crystal & space group & case & functional & remark & k$_{stretch}$(Zr–N) for the 2 nearest N atoms [eV/Å²] & Zr–N stretching force constant for the 3rd nearest N atom [eV/Å²] & Zr–N stretching force constant for the 4th nearest N atom [eV/Å²] \\
\hline
wurtzite aluminium nitride & P6$_{3}$mc & Al-site Zr, charge-neutral, 1 unpaired spin & DFT-r2SCAN & the force constants are rough & 8.2 & 11.2 & 7.5 \\